Calculated properties

1. MgZr2Sn (space group I4/mmm), (100) surface, 4.3 Å film: r2SCAN mean density of states in a window of roughly ±0.2 eV centred on E_F 1.569 states/eV per atom
2. Hf4AlP (space group I422), (100) face, 6.5 Å thick film: HSE06 mean density of states in a window of roughly ±0.2 eV centred on E_F 0.421 states/eV per atom
3. UOs2 (space group P63/mmc), (10-10) surface, 14.0 Å film: r2SCAN+rVV10 mean density of states in a window of roughly ±0.2 eV centred on E_F 1.685 states/eV per atom
4. FeCoPt4Ni2 (space group I4/mmm), (100) face, 3.8 Å thick film: r2SCAN mean density of states in a window of roughly ±0.2 eV centred on E_F 1.062 states/eV per atom, DOS spin polarization near E_F -66.90 %, largest atomic spin magnetic moment 3.405 μ_B
5. TbPtP (space group P-6m2), (11-20) face, 10.2 Å thick film: PBEsol mean density of states in a window of roughly ±0.2 eV centred on E_F 2.537 states/eV per atom, DOS spin polarization near E_F -86.08 %, largest atomic spin magnetic moment 5.911 μ_B
6. Nb3B4 (space group Immm): r2SCAN+SOC mean density of states in a window of roughly ±0.2 eV centred on E_F 0.280 states/eV per atom
7. La4AuAg2Ga (space group R-3m), (10-10) face, 6.1 Å thick film: PBEsol mean density of states in a window of roughly ±0.2 eV centred on E_F 0.853 states/eV per atom
8. BaGa (space group P63/mmc), (11-20) face, 14.0 Å thick film: HSE06 (remark: doubtful) mean density of states in a window of roughly ±0.2 eV centred on E_F 0.964 states/eV per atom
9. 2H-NbTe2 (space group P63/mmc), 2D sheet, 3 ML: BEEF-vdW mean density of states in a window of roughly ±0.2 eV centred on E_F 1.024 states/eV per atom
10. RhPd, (0001)-oriented film, ~9 Å thick ({0001} of the parent hexagonal lattice), outermost Pd replaced by Ni: r2SCAN mean density of states in a window of roughly ±0.2 eV centred on E_F 1.187 states/eV per atom, DOS spin polarization near E_F -59.13 %, largest atomic spin magnetic moment 1.078 μ_B
11. NbPt2, (110)-oriented film, approximately 10 Å thick, with Ti on the outermost Nb sites: HSE06 mean density of states in a window of roughly ±0.2 eV centred on E_F 0.350 states/eV per atom
12. TaWMo (space group I4mm), (110) face, 13.5 Å thick film: r2SCAN mean density of states in a window of roughly ±0.2 eV centred on E_F 0.595 states/eV per atom
13. InCu3Au4Sn4 (space group C2/m), (100) face, 6.6 Å thick film: r2SCAN (remark: doubtful) mean density of states in a window of roughly ±0.2 eV centred on E_F 0.344 states/eV per atom
14. Ruddlesden-Popper Sr3Fe2O6, (101) face, 7.5 Å thick film: PBEsol (remark: not the ground state) mean density of states in a window of roughly ±0.2 eV centred on E_F 0.327 states/eV per atom, DOS spin polarization near E_F -66.62 %, largest atomic spin magnetic moment 3.464 μ_B
15. Rh2ZnGe (space group P4/mmm), (110) face, 6.4 Å thick film: r2SCAN mean density of states in a window of roughly ±0.2 eV centred on E_F 0.462 states/eV per atom
16. Si3C2Ge (space group Cm): LDA mean density of states in a window of roughly ±0.2 eV centred on E_F 0.179 states/eV per atom
17. ZrPd2Ag (space group P4/mmm), (110) face, 9.7 Å thick film: vdW-DF-cx mean density of states in a window of roughly ±0.2 eV centred on E_F 0.439 states/eV per atom
18. AgCu2Sn4 (space group R-3m), (10-11) face, 3.7 Å thick film: HSE06 (remark: doubtful) mean density of states in a window of roughly ±0.2 eV centred on E_F 0.332 states/eV per atom
19. BaRuRhP2 (space group I-4m2), (100) surface, 7.9 Å film: LDA mean density of states in a window of roughly ±0.2 eV centred on E_F 0.640 states/eV per atom
20. La5GaSe4 (space group I4/m), (100) face, 19.2 Å thick film: HSE06 mean density of states in a window of roughly ±0.2 eV centred on E_F 0.346 states/eV per atom
21. Pt4In (space group I4/m): HISS mean density of states in a window of roughly ±0.2 eV centred on E_F 0.611 states/eV per atom
22. CsCl-type RhGa: WC mean density of states in a window of roughly ±0.2 eV centred on E_F 0.416 states/eV per atom, average Fermi velocity 4.532 10⁵ m/s
23. YCu4Al2 (space group I4/mmm), (101) face, 11.9 Å thick film: LDA mean density of states in a window of roughly ±0.2 eV centred on E_F 0.351 states/eV per atom
24. HgGeSb2 (space group I-42d), (110) face, 6.7 Å thick film: r2SCAN mean density of states in a window of roughly ±0.2 eV centred on E_F 0.148 states/eV per atom